DFT results

formula  space group  functional  result
Sc10RuAl3  P63/mmc  r2SCAN  interband ε_2 averaged over 800–2500 nm 39
tetragonal Cu3Mg4Ni  P4/mmm  r2SCAN  magnitude of the Ni quadrupole coupling constant 1.78 MHz; position of the highest-frequency peak in the nickel NQR spectrum 0.888 MHz
monoclinic Cl6K2MgSn  P2_1/c  r2SCAN+rVV10  mean Bader basin volume V_Bader of K 21.0 Å³; mean Bader basin volume V_Bader of Mg 5.6 Å³; mean Bader basin volume V_Bader of Sn 21.7 Å³; mean Bader basin volume V_Bader of Cl 32.9 Å³
rhombohedral F6Li2SrZn  R3  r2SCAN  electron effective mass m_n* (density of states) 0.61 m0; N_c at 300 K 1.2e+19 per cm³; energy separation between the two lowest conduction bands 3.57 eV; hole eff. mass 22 m0; density of states effective mass of holes 21 m0; effective density of states in the valence band at 300 K 2.5e+21 per cm³
tetragonal As3Ba2CuPt4  P-4m2  r2SCAN  reflectance at a wavelength of 450 nm 39 %; reflectance at a wavelength of 550 nm 47 %; reflectance at a wavelength of 633 nm 46 %; reflectance at a wavelength of 650 nm 46 %
monoclinic Ge2K2O6Th  C2/m  r2SCAN shifted to the HSE06 gap  static index of refraction (electronic only) 1.79; ε_inf 3.21; real part of the complex refractive index at 589 nm 1.82; Δn(λ → ∞) 0.013; birefringence (λ = 589 nm) 0.018; Abbe's number 37
orthorhombic Ni4Sn3Y2  Cmce  r2SCAN  E_form -0.45 eV atom⁻¹
Na2MgMn2O6  C2/m  r2SCAN+U  fully spin-polarised energy range at the top of the valence band 0.37 eV; CBM offset between the two spin channels 0.88 eV